Calculated properties

CeNiSi (cerium nickel silicide) (space group No. 109) | PBEsol | theoretical band gap: 0.00 eV
Ag6 P1 S6 Sb1 (space group No. 146) | HSE06@PBE | theoretical band gap: 1.72 eV
alpha-SnS (space group No. 62), (001) biaxial strain, ε = +0.8% | HSE06 | theoretical band gap: 1.51 eV [expt.: unstrained SnS (Pnma): band gap 1.08 eV (300 K, optical absorption)]
Pt2VMo2Se10 (space group P-3m1) | HSE06 | theoretical band gap: 0.00 eV
ZrTiSn2S8 (space group C2/m) | HSE06 | theoretical band gap: 0.99 eV
Sr-Au-Zn compound Sr4AuZn3 (space group No. 25) | LDA | theoretical band gap: 0.00 eV
TiIr2Ga (space group I4/mmm), -3% uniaxial strain along [001], other dimensions held | HSE06 | theoretical band gap: 0.00 eV
Ga3 N1 P2 (space group No. 156) | OFR2 | theoretical band gap: 0.00 eV
Ag-In-La-Bi compound AgIn2LaBi2 (space group No. 164), using the AgLi2LaBi2 cell parameters | HSE06 | theoretical band gap: 0.00 eV
Li2YLuS4 (lithium yttrium lutetium sulfide) (space group No. 119) | SCAN | theoretical band gap: 2.39 eV
LiO2Cl (space group Cmcm) | LDA | theoretical band gap: 2.24 eV
Pt-Ag-Ru compound PtAgRu6 (space group No. 123), using the PtAgCu6 cell parameters | r²SCAN | theoretical band gap: 0.00 eV
Mn-Fe-Zn compound MnFeZn4 (space group No. 71), +3.38% shear deformation between [100] and [001] | HSE06 | theoretical band gap: 0.00 eV
MgTa2S4 (space group Imm2) | HSE06 | theoretical band gap: 0.53 eV
Zr2OsCo (space group R-3m), -1.5% biaxial strain in the (110) plane | HSE06 (remark: not the ground state) | theoretical band gap: 0.00 eV
MoVPt2S8 (space group P2), on the lattice of MoVPt2Se8 | HSE06 (remark: doubtful) | theoretical band gap: 0.76 eV